Within r²SCAN+rVV10, a gain peak (mostly the O-H stretch of OH bonded to Si) in the infrared difference spectrum (after less before, reacting groups only, field normal to the surface, 20 cm-1 line width) of the step (O)2Hf(NEtMe)2* + H2O → (O)2Hf(NEtMe)(OH)* + HNEtMe (earlier: Hf(NEtMe)4 binds at O-H and loses NEtMe as HNEtMe, then the grafted group loses NEtMe as HNEtMe to another O-H) on amorphous SiO2 with 4.1 OH/nm² (1.5 nm² surface cell) (remark: not checked against measurements; one small patch, and a learned potential made the glass; the product may have lower forms) is found to have an infrared intensity gained (per cell, as that of one line of the same height) of 24 km/mol.